PET-OMAD-S (machine-learned potential) gives wurtzite gallium(III) arsenide in P63mc, No. 186 a shear modulus (Hill average) of 36.73 GPa, a Young's modulus (Hill average) of 92.73 GPa, an elastic constant C11 of 118.2 GPa, an elastic constant C12 of 47.29 GPa, an elastic constant C13 of 27.87 GPa and an elastic constant C33 of 142.7 GPa. In the lab, GaAs (F-43m) shows a Young's modulus of 124 GPa. In the lab, GaAs (phase not stated) shows a shear modulus of 46.6 GPa (isotropic average).